DFT results

[r2SCAN] Ta4MoMn in P4/mmm, tetragonal, (103) facet, without spin polarization: surface energy per unit area = 2.82 J m-2
[r²SCAN+rVV10] Al2SiTe in P-3m1, trigonal, (0001) facet: surface energy per unit area = 0.12 J m-2
[r2SCAN] KCu3Te3 in R-3, (10-11) surface: surface energy per unit area = 0.31 J m-2
[r²SCAN+rVV10] P4O7S in P-1, triclinic, (11-1) facet: surface energy per unit area = 0.17 J m-2